Ba3Mg3Au6Zn2Cd (C2) | DFT (LDA) (remark: doubtful: it includes the strain energy of another functional's geometry) | excess enthalpy over a mechanical mixture of C2 BaMgAu₂Zn and C2 BaMgAu₂Cd: 3.955 meV atom⁻¹
Ba₃Mg₃Au₆ZnCd₂ (C2, #5) | SG4 (remark: doubtful: it includes the strain energy of another functional's geometry) | excess enthalpy over a mechanical mixture of C2 BaMgAu₂Zn and C2 BaMgAu₂Cd: 5.513 meV atom⁻¹